Calculated properties

AlAuCa [P4/nmm] | HSEsol | mean density of states in a window of roughly ±0.2 eV centred on E_F: 0.418 states/eV per atom